{"formula": "ordered Hf0.5Zr0.5O2", "sg": "No. 7", "case": "Ag_Hf, polar orthorhombic phase, Hf and Zr in alternate (001) planes, charge 0, spin 1/2, about C1 symmetry, nucleus: O with 1 Ag at 2.06 Å, 2 Zr at 2.15 to 2.31 Å and 1 Hf at 2.19 Å, 2.64 Å from the atom with the most spin", "xc": "DFT-HSE06", "net p spin on the atom (in its PAW sphere) [electrons]": 0.014}
{"formula": "amorphous ZrO2 film on amorphous Al2O3", "case": "Zr atom (bonded to 6 O at 2.03 to 2.31 Å; 2.5 Å from the defect's centre; 4.1 Å into the amorphous ZrO2 from the interface) at an O vacancy (charge +1; spin moment 1 μB; 5.6 Å into the amorphous ZrO2 from the interface) in a stack", "xc": "DFT-HSE06", "remark": "one small model of the interface; includes a wider rearrangement of the stack", "intrinsic-atomic-orbital (IAO) charge of Zr (ground state) [e]": 1.32}
{"formula": "bixbyite In2O3", "sg": "Ia-3", "case": "Ga on In's site next to Mo on In's site, in its lowest form at each charge", "xc": "DFT-HSE06", "remark": "not checked against measurements", "lowest principal value of the elastic dipole (positive if it expands the crystal) (charge +3, Fermi level at the valence band top) [eV]": -9.2, "middle principal value of the elastic dipole (positive if it expands the crystal) (charge +3, Fermi level at the valence band top) [eV]": -6.0, "highest principal value of the elastic dipole (positive if it expands the crystal) (charge +3, Fermi level at the valence band top) [eV]": -3.2}
{"formula": "antipolar Pbca-ZrO2 with 6.25% of the host cations replaced by gallium and 1.56% of the oxygen sites left vacant to compensate", "case": "clamped to the polar phase's (001) plane at +3% biaxial strain, in its own lowest orientation, one quasi-random Zr30Ga2O63 cell", "xc": "DFT (LDA)", "remark": "not checked against measurements", "calculated band gap (counting any defect levels) [eV]": 3.48}
{"formula": "interstitial H near the interface of SiO2 on relaxed Si0.75Ge0.25(001)", "case": "0.2 Å into the Si0.75Ge0.25 from interface 1, bonded to 2 Si at charge +1, bonded to 1 Si at charge -1, Fermi level at the VBM of Si0.75Ge0.25, against H2 molecules", "xc": "HISS", "remark": "one site in one model; its depth differs with its charge; not checked against measurements", "formation energy (charge -1) [eV]": 2.26}
{"formula": "SiO2(101) (α-cristobalite, 4.9 NH2/nm²)", "case": "band of the antisymmetric N-H stretch of weakly hydrogen-bonded NH2 bonded to Si (2 modes per cell) at the reacting site after the step N-H* + HfCl4 → N-HfCl3* + HCl, 1.6 nm² cell", "xc": "r2SCAN+rVV10", "remark": "such values missed their lab check in r2SCAN+rVV10; one of several forms of this termination; the product may have lower forms", "harmonic wavenumber of the band's lowest mode [cm-1]": 3574, "harmonic wavenumber of the band's highest mode [cm-1]": 3593}
{"formula": "a free-standing (001) film of 3 cation layers cut from polar orthorhombic (Pca21) ZrO2", "case": "polar axis c, bare", "xc": "one-shot HSE06 on r2SCAN+rVV10 orbitals and geometries", "remark": "this method missed its lab check; it may have no barrier to the lower form; only metastable; the k-mesh can miss a band edge", "ionisation energy (from the bulk band edge, polarization's positive face) [eV]": 7.04, "ionisation energy (from the bulk band edge, polarization's negative face) [eV]": 9.29}
{"formula": "CoCl adsorbed on Si-terminated CoSi2(111) precovered with 6.3 I per nm²", "case": "1.12 nm² cell", "xc": "r2SCAN+rVV10//rev-vdW-DF2", "remark": "the same calculation in rev-vdW-DF2 missed its lab check on clean surfaces; the layer has a lower arrangement that the search missed", "formation energy (against Co(s), HCl(g) and H2(g)) [eV]": -0.73, "change in adsorption energy from the clean surface (positive if weaker) [eV]": 0.32}
{"formula": "β-Si3N4(0001) with 6.0 NH2 and 6.0 NH per nm²", "case": "C atom (in C8H8O2Ru; bonded to H, 2 C and Ru; C-C 1.43 to 1.51 Å, C-Ru 2.23 Å; one of 2 alike) of the adsorbed product of the step Ru(chd)(CO)3 → Ru(chd)(CO)2* + CO (chd = 1,3-cyclohexadiene), coverage 0.67 per nm²", "xc": "PBEsol ΔSCF on r2SCAN+rVV10 geometries", "remark": "not checked against measurements; the product may have lower forms", "core-level C 1s binding-energy shift (relative to C bonded to H, 2 C and Ru in gaseous Ru(chd)(CO)3, C-C 1.43 to 1.51 Å, C-Ru 2.22 Å) [eV]": -2.18}
{"formula": "the reaction RhCp(CO)2* → Rh(cyclo[CCHCHCHCH])(CO)2* + H* on Rh(111) precovered with 5.7 CO per nm²", "case": "1.57 nm² cell", "xc": "harmonic transition-state theory on r2SCAN+rVV10//rev-vdW-DF2", "remark": "the same calculation in rev-vdW-DF2 missed its lab check on clean surfaces' barriers; a ligand is bound by another atom than usual; an adsorbate's ring lies on the surface, and has nearly left its metal; the barrier may be too high, as the path starts above the reactants' lowest state; the slab's lower magnetic state isn't used", "log10 of the backward rate constant in s⁻¹ (300 °C, per site at unit coverages)": 1.1}
{"formula": "orthorhombic Ta3N5", "case": "Pd_Ta, on the 4c site with 6 N neighbours at a mean 2.08 Å", "xc": "DD-RSH-CAM", "remark": "a lower state may be missing; less sure for a partly filled d or f shell", "transition level above valence band (-2/-3) [eV]": 1.52, "transition level below conduction band (-2/-3) [eV]": 0.79}
{"formula": "c-Si", "case": "nearest-neighbor Ga_Si–Se_Si pair, charge 0, spin 1/2, about C3v symmetry, nucleus: Si with 4 Si at 2.36 Å, 5.83 Å from the atom with the most spin, mean of 6 alike", "xc": "DD-PBE0 on HSE06 geometries", "remark": "probably depends on the cell's size; the isotropic part lacks core polarization", "isotropic ²⁹Si hyperfine coupling a [MHz]": -18.9, "axial ²⁹Si hyperfine coupling b (A∥ = a + 2b) [MHz]": -0.48}
{"formula": "clean tantalum (110) surface", "case": "reaction Mo(CO)6 → Mo(CO)5* + CO* (dissociative adsorption), 1.23 nm² cell", "xc": "r2SCAN+rVV10", "zero-point correction to the adsorption energy before reaction [eV]": -0.11, "zero-point correction to the reaction energy (from the separated reactants to the product) [eV]": -0.12}
{"formula": "(100) HfF4 with one additional HfF4 unit", "case": "reaction Hf* + F* + HNMe2(g) → Hf(NMe2)* + HF(g) at the added Hf atom (originally bonded to 6 F), 1.52 nm² cell", "xc": "HSE06-D3(BJ)//r2SCAN+rVV10", "remark": "not checked against measurements", "reaction energy of the ligand's uptake [eV]": 0.72}
{"formula": "the aqueous oxidation of the Si-Sb bond of SiH2(OH)-SbH2 (a cluster model of antimony-doped silicon) by H2O2 with HCl", "case": "3 further explicit waters, etchant at 1 mol/L, its parts already together, multistep oxidation", "xc": "r2SCAN-D4/SMD//B3LYP-D4", "remark": "this method missed its lab check; the change with temperature is unreliable", "log10 of the Eyring rate per bond in s⁻¹ (80 °C, 1 mol/L of preassociated etchant)": 3.2}
{"formula": "aqueous cleavage of the Ge-Ge bond of GeH2-Ge on an edge of a ten-atom cage cut from germanium and capped with H, as on a (100) face (a cluster model of germanium) by OH⁻", "case": "3 further explicit waters, etchant at 1 mol/L, direct path with no adduct", "xc": "PBE0-D3(BJ)/SMD//B3LYP-D4", "remark": "this method missed its lab check", "Gibbs energy of the reactant complex relative to the separated reactants (25 °C) [kJ/mol]": 22.5, "Gibbs energy of the first transition state relative to the separated reactants (Ge-O forms, Ge-Ge breaks and H transfer, 25 °C) [kJ/mol]": 82.9, "Gibbs energy of the intermediate relative to the separated reactants (with the bond broken and a new group on the center, 25 °C) [kJ/mol]": 77.7, "Gibbs energy of the second transition state relative to the separated reactants (H transfer, 25 °C) [kJ/mol]": 113.5, "Gibbs energy of the product complex relative to the separated reactants (25 °C) [kJ/mol]": 64.1}
{"formula": "H interstitial in an amorphous In-La mixed oxide (In:La = 5:1 by moles of metal)", "xc": "DFT-r2SCAN", "remark": "a learned potential made the glass; probably too shallow; leaves out levels buried in the valence band", "standard deviation over sites of the filled Kohn-Sham level of H (charge -1) [eV]": 0.26}
{"formula": "reaction ScCl3* + SiCl3* → ScCl2* + SiCl4* on Sc/Si-terminated ScSi(010) (axes c < a < b)", "xc": "harmonic transition-state theory on rev-vdW-DF2", "remark": "this method missed its lab check on barriers; only an estimate, as no saddle converged; a reactant or product has no intact minimum; further bonds break past the saddle", "log10 of the forward rate constant in s⁻¹ (200 °C, per site at unit coverages)": -29.7, "log10 of the forward rate constant in s⁻¹ (300 °C, per site at unit coverages)": -21.9, "log10 of the forward rate constant in s⁻¹ (400 °C, per site at unit coverages)": -16.5}
{"formula": "amorphous form of Ga2O3", "case": "Ga atom (bonded to 4 O; 2.71 Å from the defect) at an O vacancy (charge +2; the missing O was bonded to 3 Ga; nearest metals Ga at 1.4 Å, Ga at 2.0 Å, Ga at 2.3 Å, Ga at 2.7 Å and Ga at 3.3 Å)", "xc": "HSE06 on r2SCAN geometries", "remark": "such values missed their lab check; a learned potential made the glass", "quadrupole coupling C_Q of ⁷¹Ga [MHz]": -8.2}
{"formula": "cubic BN", "case": "nearest-neighbor Be_B–Va_N pair, charge -1, spin 1/2, about Cs symmetry, nucleus: B with 4 N at 1.56 to 1.57 Å, 2.5 Å from the atom with the most spin", "xc": "r2SCAN on HSE06 geometries", "quadrupole coupling eQVzz/h of ¹¹B [MHz]": -0.12, "net spin on the atom (in its Voronoi cell) [electrons]": 0.012}
{"formula": "4H-SiC", "sg": "No. 186", "case": "nearest-neighbor As_Si–Va_Si pair, on the hexagonal site of Si and the quasi-cubic site of Si, net spin 1 μB at charge -2 and 0 μB at charge -3, in a metastable form at charge -2", "xc": "DFT-HSE06", "remark": "the carrier changes its orbital on the way; such barriers missed their lab check, and real ones can be far lower", "classical capture barrier from the configuration-coordinate curves (electron capture at charge -2) [eV]": 0.00, "Marcus capture barrier (electron capture at charge -2) [eV]": 0.00}
{"formula": "amorphous GeO2", "case": "one NH3 molecule, at one cell's bottleneck, in a ring of 11 Ge and 11 O atoms, centred 2.21 Å from the nearest atom of the undisturbed glass, closest contact H to O 1.84 Å", "xc": "transition-state theory on r2SCAN+rVV10", "remark": "not checked against measurements; a learned potential made the glass; a lower path may be missing; uncertain by an order of magnitude or more; a real film may be far more permeable", "log10 of the permeability in mol/(m s Pa) (that cell's, dilute gas, 200 °C)": -18.1, "log10 of the permeability in mol/(m s Pa) (that cell's, dilute gas, 400 °C)": -17.2}
{"formula": "ZrSiO4", "sg": "I41/amd", "case": "F on O's site next to F on O's site, charge +1, spin 1/2, about C2 symmetry, nucleus: F with 1 Si at 1.66 Å and 2 Zr at 2.32 to 2.51 Å, part of the defect, 2.32 Å from the atom with the most spin, mean of 2 alike", "xc": "r2SCAN on HSE06 geometries", "remark": "this charge is never the stable one", "net spin on the atom (in its Voronoi cell) [electrons]": 0.038}
{"formula": "the reaction N2H4* → 2 NH2* on Mo(321) precovered with 6.3 Br per nm²", "case": "1.11 nm² cell", "xc": "rev-vdW-DF2", "remark": "this method missed its lab check on clean surfaces' barriers; any barrier to entering the layer is left out", "energy of the transition state relative to the gas-phase reactant [eV]": -1.00}
{"formula": "pristine am-HfO2 surface", "case": "surface O atom (bonded to H and 2 Hf; donating an H bond to S; 0.4 Å below the adsorbate-free surface's top heavy atom) beside reacted H2S (split into SH (on Hf) and H (on O)), coverage 0.84 per nm²", "xc": "HSE06 ΔSCF on r2SCAN+rVV10 geometries", "remark": "its lab check passed, but had no case like this; one small patch, and a learned potential made the glass; other products may be lower", "core-level O 1s binding energy (from the vacuum level of the adsorbate-free surface, calibrated to one measured line) [eV]": 536.97, "core-level O 1s binding-energy shift (relative to the substrate's own line) [eV]": 1.35}
{"formula": "clean GaN(10-10)", "case": "reaction N2H4(g) → NH2* + NH2* (dissociative adsorption; NH2 goes to the Ga atom and NH2 to the N atom) at two bonded surface atoms (bare Ga and bare N), 1.32 nm² cell", "xc": "transition-state theory on RPBE//r2SCAN+rVV10", "remark": "r2SCAN+rVV10 missed its lab check on barriers; its electronic state is in doubt", "log10 of the rate of crossing the barrier in s⁻¹ (from the gas at 1 Torr, per free site, 700 °C)": -4.9, "log10 of the rate of crossing the barrier in s⁻¹ (from the gas at 1 Torr, per free site, 900 °C)": -3.3, "log10 of the rate of crossing the barrier in s⁻¹ (from the gas at 1 Torr, per free site, 1100 °C)": -2.2, "log10 of the rate constant of crossing the barrier in s⁻¹ (from the adsorbed state, 700 °C)": 1.5, "log10 of the rate constant of crossing the barrier in s⁻¹ (from the adsorbed state, 900 °C)": 4.0, "log10 of the rate constant of crossing the barrier in s⁻¹ (from the adsorbed state, 1100 °C)": 5.8}
{"formula": "first transition state in the aqueous cleavage of the Si-O bond of Si(OH)3-OC2H5 (a cluster model of deposited SiO2) by OH⁻", "case": "3 further explicit waters, etchant at 1 mol/L, associative path; at this point: Si-O forms", "xc": "ωB97M-V/SMD//B3LYP-D4", "Si-O Wiberg bond order (bond to the leaving group)": 0.65, "intrinsic atomic orbital charge on the central Si [e]": 1.88, "intrinsic atomic orbital charge on the leaving O [e]": -0.79, "Si-O Wiberg bond order (forming bond)": 0.22}
{"formula": "initially bare W(110), after adsorbing 3.5 N per nm²", "case": "0.85 nm² cell", "xc": "r2SCAN+rVV10", "remark": "this method missed its lab check on level shifts", "work function [eV]": 5.12, "change in work function from the unmodified surface [eV]": 0.19}
{"formula": "AlN (0001) surface, H-covered", "case": "reaction H* + H* → H2(g) (recombinative desorption) at two neighbouring top atoms (Al-H and Al-H), H on three top atoms in four, 1.00 nm² cell", "xc": "transition-state theory on HSE06-D3(BJ)//r2SCAN+rVV10", "remark": "r2SCAN+rVV10 missed its lab check on barriers; a higher saddle may lie on the way; the products lie above the transition state", "log10 of the rate constant of crossing the barrier in s⁻¹ (1100 °C)": 4.7, "log10 of the rate constant of crossing the barrier in s⁻¹ (1350 °C)": 6.1, "log10 of the rate constant of crossing the barrier in s⁻¹ (1600 °C)": 7.1}
{"formula": "dissociation of adsorbed SiH3CH3 into adsorbed SiH2CH3 and H on Mo/Si-terminated tetragonal MoSi2(110)", "xc": "r2SCAN+rVV10//rev-vdW-DF2", "remark": "not checked against measurements", "reaction energy (each species adsorbed separately) [eV]": 0.13}
{"formula": "otherwise clean pseudomorphic Si0.5Ge0.5(001)-2×1 on Si (−2.0% in-plane strain)", "case": "reaction BCl* → B* + Cl* (decomposition of an adsorbed fragment; the group's Cl moves to a surface Si atom that is two bonds from its site) bridging the two atoms of one dimer (Si and Si), 2.36 nm² cell", "xc": "transition-state theory on rev-vdW-DF2//r2SCAN+rVV10", "remark": "r2SCAN+rVV10 missed its lab check on barriers; may be too high, as neighbouring dimers tilt alike at a saddle; one random arrangement of the alloy", "log10 of the rate constant of crossing the barrier in s⁻¹ (400 °C)": 5.5, "log10 of the rate constant of crossing the barrier in s⁻¹ (600 °C)": 7.1, "log10 of the rate constant of crossing the barrier in s⁻¹ (800 °C)": 8.1, "log10 of the rate constant of crossing the barrier in s⁻¹ (1000 °C)": 8.8}
{"formula": "Mg-Mo co-doped wurtzite GaN with 25% Mg and 8.33% Mo on the cation sites", "case": "stress-free, one quasi-random Ga32Mg12Mo4N48 cell, lowest unconstrained path found for polarization reversal in 48 formula units", "xc": "DFT-PBEsol", "remark": "not checked against measurements", "switching barrier [meV per formula unit]": 83.8}